Calculated properties

r2SCAN+SOC gives In5NAs3Sb (space group R3m) (at 0.5 GPa) a DOS near EF (about ±0.2 eV) of 0.073 states/eV per atom.
vdW-DF2 gives SrGa2 (space group P6/mmm) a DOS near EF (about ±0.2 eV) of 0.504 states/eV per atom and a Fermi velocity averaged over the Fermi surface of 4.507 10⁵ m/s.
HSE12s predicts that LaYSeS (space group R3m) has a DOS near EF (about ±0.2 eV) of 0.339 states/eV per atom and a Fermi velocity averaged over the Fermi surface of 5.560 10⁵ m/s.
HISS+SOC predicts that W2Al (space group P-3m1) has a DOS near EF (about ±0.2 eV) of 0.391 states/eV per atom and a Fermi velocity averaged over the Fermi surface of 6.928 10⁵ m/s.
LDA gives Ni2In2Sb (space group P-3m1) (on the lattice of Au2In2Sb) a DOS near EF (about ±0.2 eV) of 0.617 states/eV per atom.
rSCAN predicts that Ag2SnSb2 (space group R-3m) has a DOS near EF (about ±0.2 eV) of 0.469 states/eV per atom.
SOGGA predicts that TiRhCu4 (space group F-43m) has a DOS near EF (about ±0.2 eV) of 0.745 states/eV per atom.
LDA gives MnCo2Ga3 (space group P4/mmm) (biaxial ε∥ = -2.4%, (110) plane) a DOS near EF (about ±0.2 eV) of 0.466 states/eV per atom, an electron spin polarization in an energy window around EF of -9.55 % and a max. atomic spin moment ms of 2.260 μ_B.
HSEsol predicts that Nb3Cu2 (space group I4/mmm) (cell parameters taken from V3Cu2) has a DOS near EF (about ±0.2 eV) of 0.491 states/eV per atom.
r2SCAN+D3(BJ)+SOC predicts that BaRh2Sb2 (space group I4/mmm) has a DOS near EF (about ±0.2 eV) of 0.760 states/eV per atom.
PBEsol predicts that Mo2Ru3Ag2Rh (space group Amm2) has a DOS near EF (about ±0.2 eV) of 0.711 states/eV per atom, a Voigt–Reuss–Hill shear modulus of 107.4 GPa, a VRH-averaged elastic modulus E of 281.6 GPa, a Poisson's ratio νH in the Hill approximation of 0.311, a polycrystalline longitudinal elastic wave velocity vl of 5.792 km s⁻¹ and a transverse acoustic velocity vT in polycrystalline form of 3.035 km s⁻¹.
PBEsol predicts that CaYCu2Ge2 (space group P-3m1) has a DOS near EF (about ±0.2 eV) of 0.569 states/eV per atom, a Voigt–Reuss–Hill shear modulus of 46.77 GPa, a VRH-averaged elastic modulus E of 116.1 GPa, an elastic modulus C11 of 175.8 GPa, an elastic modulus C12 of 42.26 GPa and an elastic modulus C13 of 54.26 GPa.
r2SCAN predicts that W2Ru3Al (space group P4/mmm) (on the lattice of Ti2Ru3Al) has a DOS near EF (about ±0.2 eV) of 0.997 states/eV per atom, a direction-averaged ωp of 5.273 eV, an ωp (basal plane) of 6.064 eV, a Drude plasma energy ħω_p along the c axis of 3.139 eV, an orientation-averaged ρλ product of 8.020 10⁻¹⁶ Ω m² and a product of resistivity and electron mean free path in the ab plane of 6.426 10⁻¹⁶ Ω m².
rVV10 gives PdNb2Se6 (space group C2/m) (cell parameters taken from PdNb2S6) a DOS near EF (about ±0.2 eV) of 0.233 states/eV per atom.
r2SCAN gives Zr2Ti2PbAs (space group I4mm) a DOS near EF (about ±0.2 eV) of 0.738 states/eV per atom.
WC predicts that CsN2 (space group I4/mmm) (cell parameters taken from CsO2) has a DOS near EF (about ±0.2 eV) of 0.619 states/eV per atom, a Fermi velocity averaged over the Fermi surface of 3.998 10⁵ m/s, a direction-averaged ωp of 3.740 eV, an ωp (basal plane) of 3.346 eV, a Drude plasma energy ħω_p along the c axis of 4.425 eV and an orientation-averaged ρλ product of 15.85 10⁻¹⁶ Ω m².
HSE06 gives La2PdCu (space group Amm2) a DOS near EF (about ±0.2 eV) of 0.772 states/eV per atom and a Fermi velocity averaged over the Fermi surface of 3.774 10⁵ m/s.
PBEsol predicts that ZrAuCu (space group I4mm) has a DOS near EF (about ±0.2 eV) of 0.541 states/eV per atom, a Fermi velocity averaged over the Fermi surface of 2.354 10⁵ m/s, a Voigt–Reuss–Hill shear modulus of 37.82 GPa, a VRH-averaged elastic modulus E of 104.9 GPa, an elastic modulus C11 of 164.0 GPa and an elastic modulus C12 of 153.1 GPa.
MS1 predicts that Mg2PtPd (space group P4/mmm) has a DOS near EF (about ±0.2 eV) of 0.204 states/eV per atom and a Fermi velocity averaged over the Fermi surface of 11.65 10⁵ m/s.
PBEsol predicts that Mg2Hf2AsP3 (space group Pm) has a DOS near EF (about ±0.2 eV) of 0.183 states/eV per atom.
HSE06 gives LaRh2Si2N (space group I4/mmm) (biaxial ε∥ = +1.5%, (100) plane) a DOS near EF (about ±0.2 eV) of 0.270 states/eV per atom, an E(ε) − E(0) of 6.082 meV atom⁻¹ and an average in-plane stress (tensile positive) of 4.146 GPa.
LDA predicts that Ni2CuAl3 (space group Cmmm) has a DOS near EF (about ±0.2 eV) of 0.262 states/eV per atom.
LDA predicts that CdCu4O5 (space group I-4m2) has a DOS near EF (about ±0.2 eV) of 0.990 states/eV per atom.
PBEsol gives Mg4Cu3Ga (space group P4/mmm) (cell parameters taken from Mg4Au3Ga) (remark: doubtful) a DOS near EF (about ±0.2 eV) of 0.354 states/eV per atom.